First-principles data

Co2MnSc2 in Immm by DFT-r2SCAN -> electronic density of states at the Fermi level N(EF) 0.71 per eV per atom
platinum ditelluride in Pnma by r2SCAN+rVV10 -> electronic density of states at the Fermi level N(EF) 0.37 per eV per atom
MgIr2Al in P4/mmm by DFT-r2SCAN -> electronic density of states at the Fermi level N(EF) 0.23 per eV per atom
SrSc2Pt9 in R-3m by DFT-r2SCAN -> electronic density of states at the Fermi level N(EF) 0.80 per eV per atom
Ba2CaPd4Sb3 in P-4m2 by r2SCAN+rVV10 -> electronic density of states at the Fermi level N(EF) 0.48 per eV per atom
Ba2CaPd in Pnna by DFT-r2SCAN -> electronic density of states at the Fermi level N(EF) 0.43 per eV per atom
MnCo10B3 in Fm-3m by DFT-r2SCAN -> electronic density of states at the Fermi level N(EF) 0.88 per eV per atom
Al7AuBa2 in P-4m2 by DFT-r2SCAN -> electronic density of states at the Fermi level N(EF) 0.36 per eV per atom
Pd6SrZr in P4/mmm by DFT-r2SCAN -> electronic density of states at the Fermi level N(EF) 0.28 per eV per atom
Y5Rh6Zn in Immm by DFT-r2SCAN -> electronic density of states at the Fermi level N(EF) 0.27 per eV per atom
CrFe5Ir6 in Immm by DFT-r2SCAN -> electronic density of states at the Fermi level N(EF) 0.43 per eV per atom
Au6HfSc5 in Immm by DFT-r2SCAN -> electronic density of states at the Fermi level N(EF) 0.62 per eV per atom